Calculated properties

We ran HSE06 on r²SCAN geometries on heavily Te-doped diamond (Fd-3m, doping concentration 5.5 × 10²¹ cm⁻³, 3.12% of C lattice sites) (neutral impurities periodically arranged on sites of 3m symmetry, undoped crystal's r2SCAN cell dimensions, no spin-orbit interaction) (remark: not checked against measurements; another form is close in energy, and other methods may prefer it) and found that its calculated in-gap impurity band centroid above the valence band edge is 4.04 eV, its calculated bottom of the impurity band in the band gap, measured from the valence band maximum is 3.25 eV, its calculated high-energy edge of the impurity band in the forbidden gap, measured from the top of the valence band is 4.24 eV, its electron filling of the in-gap dopant band is 100 %, its degree of localisation on Te of the impurity band in the gap is 37 % and its total projected weight of the in-gap impurity states on Te's neighbors is 33 %.